DFT results

Crystal, System, Method, Remark, Shortest distance from the molecule's Mo to the surface's O [Å], Height of the precursor's Mo above the undisturbed layer's top heavy atom [Å], Net Bader charge of the adsorbed molecule [e]
amorphous MoO3 with 4.1 OH per nm² (a model of molybdenum's native oxide), "MoO2Cl2 adsorbed on a full inhibitor layer of ethanol (bound by EtOH + OH* → C2H5O* + H2O; 3.4 per nm²), less one molecule per cell,, 1.46 nm² cell", r²SCAN+rVV10, one patch of a glass that a learned potential made, 2.43, -1.5, -0.01